According to r2SCAN and r2SCAN+rVV10, ZnGaAlTe3Se (P1, triclinic) has a high-frequency dielectric constant of 7.74, an ionic permittivity of 2.57, a RI of 2.78, a refractive index anisotropy (Δn) of 0.079, a below-bandgap Fresnel reflectance of 0.222 and an electronic polarizability of 33.1 Å³ per formula unit.
According to HSE06, scheelite-type CaZnF4 has a high-frequency dielectric constant of 2.18, a RI of 1.48, a refractive index anisotropy (Δn) of 0.008, a below-bandgap Fresnel reflectance of 0.037 and an electronic polarizability of 5.12 Å³ per formula unit. Experimentally, it has a refractive index of 1.465 (at 589 nm, middle principal value).
According to HSE06, ZnGaAlTe2Se2 (P1, triclinic) has a high-frequency dielectric constant of 6.96, a RI of 2.64, a refractive index anisotropy (Δn) of 0.079, a below-bandgap Fresnel reflectance of 0.203 and an electronic polarizability of 30.0 Å³ per formula unit.
According to HSE06, InAl3P4 (P-43m, cubic) has a high-frequency dielectric constant of 7.67, a RI of 2.77, a refractive index anisotropy (Δn) of 0.000, a below-bandgap Fresnel reflectance of 0.220 and an electronic polarizability of 28.6 Å³ per formula unit.
According to r2SCAN and r2SCAN+rVV10, Bi4GeS7 (Cm, monoclinic) (remark: has imaginary modes) has a high-frequency dielectric constant of 14.1, a RI of 3.76, a refractive index anisotropy (Δn) of 0.711, a below-bandgap Fresnel reflectance of 0.336, an electronic polarizability of 57.5 Å³ per formula unit and a highest infrared-active longitudinal optical mode frequency of 294 cm⁻¹.
At the r2SCAN and r2SCAN+rVV10 level, Ba6Te5S (C2/m, monoclinic) shows a high-frequency dielectric constant of 5.27, an ionic permittivity of 6.80, a RI of 2.29, a refractive index anisotropy (Δn) of 0.002, a below-bandgap Fresnel reflectance of 0.154 and an electronic polarizability of 69.5 Å³ per formula unit.
At the HSE06 level, Ba5(BO3)3Cl (C222_1, orthorhombic) shows a high-frequency dielectric constant of 2.99, a RI of 1.73, a refractive index anisotropy (Δn) of 0.026, a below-bandgap Fresnel reflectance of 0.071 and an electronic polarizability of 29.5 Å³ per formula unit.
At the HSE06 level, Ca2FeO3Br (P4/nmm) shows a high-frequency dielectric constant of 4.01, a RI of 2.00, a refractive index anisotropy (Δn) of 0.077, a below-bandgap Fresnel reflectance of 0.111 and an electronic polarizability of 12.9 Å³ per formula unit.